At the DFT (PBEsol) level, CeAgGe (space group P6₃mc, hexagonal) shows a net magnetic moment μ of 0.3 μ_B/atom. At the r2SCAN meta-GGA level, PdPt2NiSiGe (space group P3m1) (4 + 4 superlattice) shows an average DOS within approximately ±0.4 eV of the Fermi level of 0.320 states/eV per atom. According to MACE-MPA-0 (machine-learned potential), NaLiTiCrSe₄ (space group P2, monoclinic) (periodic 2/2 multilayer) has an E_form of -1.0 eV per atom. According to MACE-MPA-0 (machine-learned potential), ordered RhAl₀.₅In₀.₅ (space group R-3m, rhombohedral) (periodic 2/2 multilayer) has an E_form of -0.7 eV per atom. At the PBEsol+DMFT level, ordered MnRhCoAl₀.₅Ga₀.₅ (space group P-4m2, tetragonal) (periodic 2/2 multilayer) shows a max. long-lived d moment (PM state) of 3.588 Bohr magnetons and a largest instantaneous d-electron local moment of 3.749 Bohr magnetons. At the DFT (PBEsol) level, Ba4GeP (space group P4/mmm) shows a mean atomic volume of 38 Å³/atom. According to HSE06 hybrid DFT, AgCuCdSnSe2S2 (space group P-4) (2 + 2 superlattice) has a threshold energy for strong absorption (10 per micrometer) of 1.792 eV, a reflectivity at 589 nm of 28.55 %, a refractive index at 589 nm of 2.963, an Im(ñ) at 589 nm of 0.939, a refractive index at 193 nm of 2.587 and an Im(ñ) at 193 nm of 1.561. At the DFT (PBEsol) level, ordered Ba₀.₅Ca₀.₅Se₀.₅Te₀.₅ (space group P2₁/m, monoclinic) (remark: doubtful) shows an average electron effective mass of 0.37 mₑ.